First-principles data

4H-silicon carbide, Al_Si–Be_Si center, lowest-energy configuration for each charge state by DD-r2SCAN (remark: the spin is unsure; not checked against measurements) → defect relaxation volume in charge state -1 at E_F = E_VBM 3.6 Å³, V_rel (q = -1, E_F = CBM) 3.1 Å³, rate of change of the formation energy with equibiaxial tensile strain in (001), charge -1, Fermi level at the top of the valence band -9 meV/%, lowest slope of formation energy vs. tensile strain among defect orientations, uniaxial stress along [100], charge -1, Fermi level at the valence band maximum -24 meV/%, max. dE_f/dε over orientations (uniaxial stress ∥ [100], tensile ε > 0, q = -1, E_F = E_VBM) 38 meV/%